{"formula": "orthorhombic strontium titanium oxide (Sr4Ti4O11)", "sg": "Amm2, No. 38", "xc": "r2SCAN+U", "remark": "has imaginary modes; without LO-TO splitting", "highest zone-center phonon frequency [cm⁻¹]": 736}
{"formula": "Co2AlSi2", "sg": "P-3m1", "xc": "r2SCAN meta-GGA", "resistivity rise at 300 K [% per K]": 0.42, "resistivity at 77 K [μΩ cm]": 0.58, "resistivity of 8nm wire along best of three axes at 300 K [μΩ cm]": 22, "current weighted mean free path at 300 K [nm]": 18, "Drude lifetime at 300 K [fs]": 28, "electronic thermal conductivity by Wiedemann Franz at 300 K [W/(m K)]": 87}
{"formula": "tetragonal cadmium beryllium telluride (Cd4BeTe5)", "sg": "I-4, No. 82", "case": "electrons as charge carriers", "xc": "HSE06 with spin–orbit coupling", "highest power factor over relaxation time (with a coefficient of at least 100 microvolt per K, 900 K) [×10¹⁰ W/(m K² s)]": 6.7}
{"formula": "Bi2MgO4", "sg": "C2/m", "case": "holes", "xc": "HSE06 with spin–orbit coupling", "Seebeck coefficient at 600 K (doping 1e+18 per cm³) [μV/K]": 720, "Seebeck coefficient at 600 K (doping 1e+19 per cm³) [μV/K]": 521, "Seebeck coefficient at 600 K (doping 1e+20 per cm³) [μV/K]": 325, "Seebeck coefficient at 600 K (doping 1e+21 per cm³) [μV/K]": 149}
{"formula": "monoclinic BaTe3O7", "sg": "P21/c, No. 14", "xc": "r2SCAN meta-GGA", "rms displacement along one axis at 298 K (Ba) [Å]": 0.123, "rms displacement along one axis at 298 K (Te) [Å]": 0.099, "rms displacement along one axis at 298 K (O) [Å]": 0.127}
{"formula": "tetragonal CaPdBN", "sg": "P4/nmm, No. 129", "xc": "r2SCAN with spin–orbit coupling", "remark": "The undoped crystal's own electrons and holes change the coefficient by 10 μV/K or more up to 10²⁰ per cm³ at 300 K, up to 10²¹ at 600 K and up to 10²¹ at 900 K, and the second set's often at heavier doping and lower temperature too. Those values, of which some even have their sign reversed, hang on the overlap, and on giving electrons and holes the same relaxation time. r2SCAN can close a real gap. HSE06 gives these bands no gap", "undoped Seebeck coefficient with scattering by density of states (300 K) [μV/K]": -1, "undoped Seebeck coefficient with scattering by density of states (600 K) [μV/K]": 11, "undoped Seebeck coefficient with scattering by density of states (900 K) [μV/K]": 21}
{"formula": "orthorhombic Zn4MnSe4S", "sg": "Imm2, No. 44", "xc": "r2SCAN meta-GGA", "highest phonon frequency [cm-1]": 315, "highest longitudinal phonon frequency at gamma [cm-1]": 313, "mean phonon frequency [cm-1]": 164, "Debye temperature of the mean phonon frequency [K]": 314, "widest phonon gap [cm-1]": 38, "zero point energy [meV/atom]": 30.5}
{"formula": "monoclinic manganese gallium molybdenum oxide (MnGa2MoO6)", "sg": "C2/c, No. 15", "xc": "r2SCAN+U", "rms displacement along one axis at 298 K (Mn) [Å]": 0.082, "rms displacement along one axis at 298 K (Ga) [Å]": 0.068, "rms displacement along one axis at 298 K (Mo) [Å]": 0.061, "rms displacement along one axis at 298 K (O) [Å]": 0.081}
{"formula": "trigonal Ba3Te2S", "sg": "P-3m1, No. 164", "case": "at 600 K", "xc": "r2SCAN+rVV10", "cubic forces at classical thermal displacements percent of harmonic": 29, "four phonon percent of heat carrying phonons scattering": 17, "tunnelling percent of conductivity": 9}
{"formula": "monoclinic Na3BN2", "sg": "P21/c, No. 14", "case": "at 300 K", "xc": "r2SCAN meta-GGA", "median free path (heat carriers) [nm]": 16, "median speed (heat carriers) [km/s]": 3.2, "median lifetime (heat carriers) [ps]": 3.8}
{"formula": "rhombohedral potassium chromium oxide (KCrO2)", "sg": "R-3m, No. 166", "case": "at 600 K", "xc": "r2SCAN+U", "frequency below which heat is carried (50%) [cm-1]": 147, "frequency below which heat is carried (90%) [cm-1]": 298}
{"formula": "monoclinic Fe2SeS3", "sg": "Pm, No. 6", "xc": "r2SCAN meta-GGA", "mean on site force constant (Fe) [N/m]": 278, "mean on site force constant (Se) [N/m]": 247, "mean on site force constant (S) [N/m]": 211}